First-principles data

HF adsorbed on α-cristobalite SiO2(101) with 4.9 single silanols per nm², coverage 0.61 per nm², intact by r2SCAN+rVV10 (remark: this method missed its lab check) => energy of adsorption, negative when adsorption is favorable -0.72 eV
hexafluorobutadiene adsorbed on amorphous HfO2 with 6.7 OH per nm², adsorbed without dissociation, 0.84/nm² by HSE06-D3//r2SCAN+rVV10 (remark: not checked against measurements; one small patch, and a learned potential made the glass) => energy of adsorption, negative when adsorption is favorable -0.70 eV
SiH3(NMe2) adsorbed on Si(100)-(2×1), with one F on each dimer atom, adsorbed without dissociation, 0.85/nm² by HSE06-D3//r2SCAN+rVV10 (remark: not checked against measurements; at best metastable, as a reacted form is lower in r2SCAN+rVV10) => energy of adsorption, negative when adsorption is favorable -0.50 eV
indium acetylacetonate In(acac)3 on hydroxylated α-Al₂O₃(0001) with 15.3 bridging OH per nm², adsorbed without dissociation, 0.73/nm² by r2SCAN+rVV10 (remark: not checked against measurements) => energy of adsorption, negative when adsorption is favorable -1.91 eV